- ε-molybdenum(VI) oxide: r²SCAN+rVV10 density 4.84 g/cm³, energy above competing phases 25 meV/atom, cohesive energy 5.68 eV/atom; vs experiment: MoO3 (Pnma): density 4.7 g/cm³ (given as relative density); MoO3 (rhombic, Pnma): cohesive energy 5.5367 eV per atom (0 K)
- cubic gadolinium oxyhydride [F-43m]: r²SCAN net magnetic moment 0.0 μB/atom
- PdAu9Ta12N10 [Pmm2], (010) surface, slab: large: RPBE adsorption energy of H by RPBE -0.27 eV, adsorption energy of OH by RPBE 1.00 eV, adsorption energy of H less that of OH by RPBE -1.27 eV
- orthorhombic SnScS2Br [Pnma]: r²SCAN+rVV10 formation energy -1.5 eV/atom
- Cs2Ba2SrO4 [R3m]: r²SCAN+rVV10 shear modulus 16 GPa, Young's modulus 42 GPa
- monoclinic ZnCo2(001) surface [P21/m], slab: large: RPBE adsorption energy of O by RPBE 0.41 eV
- triclinic V6Fe5MgO24 [P1]: r²SCAN+U bulk modulus 89 GPa
- monoclinic HfZn7PO4N5 [Cc]: HSE06 calculated band gap 2.6 eV